First-principles data

[harmonic transition-state theory on RPBE//rev-vdW-DF2] reaction of adsorbed H2O with adsorbed O to give 2 adsorbed OH on Mo(321) (remark: no saddle, as the path falls straight to the products): log10(kf/s⁻¹) at 200 °C, per site at unit coverages = 9.8, log10(kf/s⁻¹) at 300 °C, per site at unit coverages = 10.1, log10(kf/s⁻¹) at 400 °C, per site at unit coverages = 10.3, log₁₀(k_−1/s⁻¹), reverse step, per site with θ = 1 for each reacting adsorbate, T = 300 °C = 1.7